tetragonal Ba₂PtH₆ in No. 139 was studied in hybrid DFT (HSE06), where its theoretical band gap E_g equals 2.07 eV. monoclinic potassium hexaiodorhenate(IV) in No. 14 was studied in DFT (r2SCAN), where its formation enthalpy equals -0.82 eV atom⁻¹. Within hybrid DFT (HSE06), triclinic TlRe₃Te₄Cl₂ in No. 2 is found to have a theoretical minimum direct band gap of 1.69 eV. tetragonal LaAcNiO₄ in No. 107 was studied in r2SCAN linear response, where its spin-wave bandwidth (linear response) equals 162 meV, its linear-response Curie–Weiss temperature Θ_CW equals -500 K and its magnon velocity from linear response equals 68.1 km/s. Within DFT (r2SCAN), cubic Li₂CoGe in No. 216 is found to have a formation enthalpy of -0.17 eV atom⁻¹. monoclinic P₄S₃Br₂ in No. 11 was studied in r2SCAN+D4, where its theoretical minimum direct band gap equals 2.37 eV. tetragonal KBa₄PbGe₂ in No. 140 was studied in DFT (r2SCAN), where its V/N equals 41.0 Å^3/atom. Within r2SCANh, TlHgCl3 in Pnma is found to have a formation enthalpy of -0.99 eV atom⁻¹. orthorhombic gallium orthophosphate in No. 63 was studied in DFT (PBE), where its magnetization M equals 0.00 μB per atom. BaAgF4 in I4/mcm was studied in r2SCAN+rVV10, where its mass density equals 5.13 g/cm3, its decomposition energy ΔE_d (compound minus competing phases) equals 1 meV per atom and its atomization energy per atom equals 4.27 eV atom⁻¹. Within DFT (PBE), trigonal SrIn₂AsP in No. 164 is found to have a formation enthalpy of -0.62 eV atom⁻¹. Cu2CoBr4 in I-42m was studied in a test of r2SCAN+U+rVV10's magnetic order (no splitting calculated), where its mean altermagnetic spin-splitting energy calculated with the HSE06 hybrid functional equals 0.000 eV. Within DFT (r2SCAN), orthorhombic NdAgAs₂ in No. 62 (remark: 4f levels left out) is found to have a theoretical band gap E_g of 0.00 eV. Within DFT (r2SCAN), orthorhombic NaLi₅O₃ in No. 38 is found to have a mass density of 2.22 g/cm3, a decomposition energy ΔE_d (compound minus competing phases) of 34 meV per atom and an atomization energy per atom of 3.79 eV atom⁻¹. CuNb3Se6 in P6322 was studied in r2SCAN+rVV10, where its mass density equals 6.56 g/cm3, its decomposition energy ΔE_d (compound minus competing phases) equals 57 meV per atom, its atomization energy per atom equals 4.93 eV atom⁻¹ and its DOS at the Fermi level equals 0.45 per eV per atom. BaThBi2 in Fm-3m was studied in r2SCAN+rVV10, where its formation enthalpy equals -0.72 eV atom⁻¹. rhombohedral KAgPdCl₆ in No. 146 was studied in hybrid DFT (HSE06), where its theoretical band gap E_g equals 1.20 eV. stannite Cu₂MnGeTe₄ was studied in DFT (r2SCAN), where its V/N equals 27.9 Å^3/atom. Within r2SCAN+U, tetragonal CuCoMnF₆ in No. 102 is found to have a mass density of 4.51 g/cm3. Within DFT (r2SCAN), orthorhombic divanadium phosphide in No. 59 is found to have a magnetization M of 0.00 μB per atom. Within DFT (PBE), Pb2HoSI5 in P-3m1 is found to have a mass density of 5.23 g/cm3 and a decomposition energy ΔE_d (compound minus competing phases) of 16 meV per atom. Within DFT (r2SCAN), tetragonal BaPdPtSb₂ in No. 139 is found to have a formation enthalpy of -0.88 eV atom⁻¹. Within DFT (r2SCAN), RbLaS2 in R-3m is found to have a formation enthalpy of -2.18 eV atom⁻¹. wakefieldite (cerium orthovanadate) was studied in DFT (PBE), where its magnetization M equals 0.17 μB per atom.